Simulation summary

ωB97M-V//ωB97X-D3(BJ) gives the gas-phase dissociation AsMe2(iPr) → AsMe2 + iPr (remark: not checked against measurements) a bond dissociation energy (BDE) at 0 K of 2.52 eV.
CCSD(T)//ωB97X-D3(BJ) predicts that the gas-phase dissociation MeCH=NH → HCNH + CH3 (parent molecule: ethanimine) (remark: not checked against measurements) has a bond dissociation energy (BDE) at 0 K of 3.79 eV.
r2SCAN-D4//ωB97X-D3(BJ) gives the gas-phase dissociation FeCp(CO)2 → Fe(CO)2 + Cp (remark: not checked against measurements) a bond dissociation energy (BDE) at 0 K of 4.46 eV.
ωB97M-V//ωB97X-D3(BJ) predicts that CF₃CH=CF₂ → CF₃CHCF + F (gas phase) (parent molecule: 1,1,3,3,3-pentafluoropropene) (remark: not checked against measurements) has a bond dissociation energy (BDE) at 0 K of 5.55 eV.